{"compound": "Ag3TeI", "space_group": "R3", "method": "r²SCAN", "ρ [g/cc]": 7.10, "energy relative to competing phases [meV atom⁻¹]": 20, "crystal binding energy relative to isolated atoms [eV/atom]": 2.59}
{"compound": "K3Ta2Mo2O12", "space_group": "P4mm", "method": "r²SCAN", "ρ [g/cc]": 5.91, "energy relative to competing phases [meV atom⁻¹]": 51, "crystal binding energy relative to isolated atoms [eV/atom]": 5.90, "density of states at the Fermi level [per eV per atom]": 0.15}
{"compound": "NiNa3O4", "space_group": "Pmn21", "method": "r2SCAN+U", "ρ [g/cc]": 3.21, "energy relative to competing phases [meV atom⁻¹]": 193}
{"compound": "NBr3Cl2", "space_group": "R3m", "method": "r2SCAN+D3", "ρ [g/cc]": 3.38}
{"compound": "MnSiN2", "space_group": "I-42d", "method": "r²SCAN", "ρ [g/cc]": 4.36, "crystal binding energy relative to isolated atoms [eV/atom]": 5.42, "measured": "MnSiN2 (β-NaFeO2 type, Pna21): density 4.22 g/cm³ (directly measured, not X-ray)"}
{"compound": "Sr2CrRuO6", "space_group": "Fm-3m", "method": "PBE", "ρ [g/cc]": 5.93, "crystal binding energy relative to isolated atoms [eV/atom]": 5.39, "density of states at the Fermi level [per eV per atom]": 0.13}
{"compound": "MnBe2La2O7", "space_group": "P21212", "method": "r2SCAN+U", "ρ [g/cc]": 5.24, "energy relative to competing phases [meV atom⁻¹]": 95}
{"compound": "V3SeI7", "space_group": "P3m1", "method": "r2SCAN+rVV10", "ρ [g/cc]": 5.48, "energy relative to competing phases [meV atom⁻¹]": 34, "crystal binding energy relative to isolated atoms [eV/atom]": 3.23}
{"compound": "Li5BO4", "space_group": "P21/m", "method": "r2SCAN+rVV10", "ρ [g/cc]": 2.41, "energy relative to competing phases [meV atom⁻¹]": 65, "crystal binding energy relative to isolated atoms [eV/atom]": 4.83}
{"compound": "VU2C3", "space_group": "R-3m", "method": "r²SCAN", "ρ [g/cc]": 12.46, "energy relative to competing phases [meV atom⁻¹]": 79, "crystal binding energy relative to isolated atoms [eV/atom]": 6.73, "density of states at the Fermi level [per eV per atom]": 0.92}
{"compound": "Ba2HfReO6", "space_group": "P4/mmm", "method": "r²SCAN", "ρ [g/cc]": 8.74, "crystal binding energy relative to isolated atoms [eV/atom]": 6.44}
{"compound": "Pt8In2Al", "space_group": "P4/mmm", "method": "r²SCAN", "ρ [g/cc]": 16.90, "crystal binding energy relative to isolated atoms [eV/atom]": 5.40, "density of states at the Fermi level [per eV per atom]": 0.78}
{"compound": "Ba3Tb2O5I2", "space_group": "I4/mmm", "method": "r2SCAN+rVV10", "ρ [g/cc]": 6.42, "energy relative to competing phases [meV atom⁻¹]": 39}
{"compound": "In5Sc", "space_group": "Fmmm", "method": "r²SCAN", "ρ [g/cc]": 7.11, "crystal binding energy relative to isolated atoms [eV/atom]": 2.93, "density of states at the Fermi level [per eV per atom]": 0.44}
{"compound": "Cs4Mn3F13", "space_group": "P4/mmm", "method": "r²SCAN", "ρ [g/cc]": 4.44, "crystal binding energy relative to isolated atoms [eV/atom]": 4.16}
{"compound": "AlCoFe", "space_group": "P-3m1", "method": "r²SCAN", "ρ [g/cc]": 6.86, "crystal binding energy relative to isolated atoms [eV/atom]": 4.60}